First-principles data

Hf2Sn2S5Se3 [Pm], neutral Sn-on-S antisite (site 2 of 5), 24-atom cell, from the pure elements; mBEEF (remark: doubtful: it includes the strain energy of another functional's geometry); E_f: 4.28 eV
rhombohedral GaAg₃Y₄ [R3̄m, No. 166], neutral Ag_Y center (next to 5 Ag and 3 Ga), 32-atom supercell, referenced to the pure elements; DFT-LDA (remark: doubtful: it includes the strain energy of another functional's geometry); E_f: 1.45 eV
tetragonal Pt₉Zr₂Y [P4/mmm, No. 123], neutral V_Pt center (site 3 of 4), 24-atom supercell, referenced to the pure elements; HSE06 hybrid DFT (remark: doubtful: it includes the strain energy of another functional's geometry); E_f: 2.61 eV
Ba3Mg2In7 [C2/m], neutral In vacancy (7-fold site), 36-atom cell, from the pure elements; SevenNet-0 (machine-learned potential); E_f: 0.65 eV
hexagonal Au₂Sr₂PAs [P6̄m2, No. 187], neutral P_As center, 24-atom supercell, referenced to the pure elements; r2SCAN meta-GGA; E_f: -0.02 eV
tetragonal BiCoLa₂Ca [P4/mmm, No. 123], neutral Ca_La center, 30-atom supercell, referenced to the pure elements; HSE06 hybrid DFT (remark: doubtful: it includes the strain energy of another functional's geometry); E_f: 0.57 eV
triclinic AlIn₅As₆ [P1̄, No. 2], neutral V_In center (site 3 of 3), 36-atom supercell, referenced to the pure elements; PET-OMAD-S (machine-learned potential); E_f: 1.36 eV
tetragonal Pd₂TiSc [P4/mmm, No. 123], neutral Sc_Pd center, 32-atom supercell, referenced to the pure elements; r2SCAN+rVV10+SOC (remark: doubtful: it includes the strain energy of another functional's geometry); E_f: 2.04 eV
TlO3Cl [R3m], neutral Cl vacancy, 35-atom cell, from the pure elements; DFT (PBEsol) (remark: doubtful: the cell's symmetry or starting geometry may have kept it from a lower structure); E_f: 4.64 eV
orthorhombic Mo₃TiTe₈ [Pmm2, No. 25], neutral V_Mo center (site 3 of 3), 24-atom supercell, referenced to the pure elements; r2SCAN+rVV10+SOC (remark: doubtful: it includes the strain energy of another functional's geometry); E_f: 1.93 eV
trigonal Zr₃Se₂Te₄ [P3̄m1, No. 164], neutral V_Zr center (next to 6 Se), 36-atom supercell, referenced to the pure elements; r2SCAN+rVV10 (remark: doubtful: it includes the strain energy of another functional's geometry); E_f: 7.64 eV
tetragonal PdPt₆Ir [P4/mmm, No. 123], neutral V_Ir center, 32-atom supercell, referenced to the pure elements; DFT (PBEsol); E_f: 0.42 eV
orthorhombic Mn₂MoB₄ [Immm, No. 71], neutral B_Mn center, 35-atom supercell, referenced to the pure elements; DFT (PBEsol); E_f: 2.92 eV
In3GaSe4 [R3m], neutral Ga vacancy, 32-atom cell, from the pure elements; DFT-LDA (remark: doubtful: it includes the strain energy of another functional's geometry); E_f: 2.44 eV
monoclinic NaC₂O₂ [P2₁/c, No. 14], neutral V_C center (site 1 of 2), 40-atom supercell, referenced to the pure elements; SCAN+rVV10 (remark: doubtful: it includes the strain energy of another functional's geometry); E_f: 1.02 eV
tetragonal GaAuPt₆ [P4/mmm, No. 123], neutral V_Ga center, 32-atom supercell, referenced to the pure elements; PET-OMAD-S (machine-learned potential); E_f: 2.63 eV